* PtAg2F6 (R-3), (10-11) slab, top layer F, then Ag, from the bulk band edges: r²SCAN+rVV10 ionisation energy 7.00 eV